WSSe, atomically thin sheet, bilayer, 0° twist, S atop Se / PBE+D3(BJ) (remark: doubtful) / VBM depth below vacuum 4.36 eV
InGaTe2, atomically thin sheet, bilayer, parallel stacking, Te above a hollow site / r²SCAN+D3(BJ) (remark: doubtful) / VBM depth below vacuum 5.30 eV
SnS2, sheet, two layers, turned 180°, S over Sn / LDA / VBM depth below vacuum 6.82 eV
HfSe2, atomically thin sheet, bilayer, 0° twist, Se atop Hf / PBE0@PBE / VBM depth below vacuum 6.25 eV
WSe2, atomically thin sheet, 180°-twisted bilayer with Se in the hollow position / r²SCAN+rVV10 / VBM depth below vacuum 5.20 eV
InGaS2, atomically thin sheet, bilayer, 180° twist, S on top of Ga / SCAN (remark: doubtful) / VBM depth below vacuum 5.89 eV
InSe, atomically thin sheet, double layer, interlayer rotation 180°, Se–Se eclipsed across the interface / PBE+D3 / VBM depth below vacuum 5.74 eV
BP, atomically thin sheet, double layer, interlayer rotation 180°, B–B eclipsed across the interface / revTPSS / VBM depth below vacuum 5.18 eV
GeScSbSe4, atomically thin sheet, bilayer, 180° twist, Se on top of Sb / LDA / VBM depth below vacuum 5.21 eV
ScGe2SbS5, atomically thin sheet / HSEsol (remark: doubtful) / VBM depth below vacuum 6.62 eV
SnSSe, atomically thin sheet, parallel-stacked bilayer, S on top of S / HSE03 (remark: doubtful) / VBM depth below vacuum 6.26 eV
MoTe2, atomically thin sheet, bilayer, 180° twist, Te on top of Mo / LDA / VBM depth below vacuum 5.06 eV